Crystal & Space group & Method & Remark & Result \\
\hline
Dy2Mn3Co7 & P-6m2 & r²SCAN & 4f moments left out & largest atomic magnetic moment 3.31 μ_B; μ_0M 1.38 T; magnitude of the spin polarisation of the Fermi-level density of states 50 %; energy of the lowest non-ferromagnetic order relative to the ferromagnetic state 83 meV per magnetic atom \\
Cu2MnTiO6 & P1 & r²SCAN+U & the magnetic order is undecided & largest atomic magnetic moment 2.55 μ_B; μ_0M 0.12 T; energy of the lowest non-ferromagnetic order relative to the ferromagnetic state -34 meV per magnetic atom \\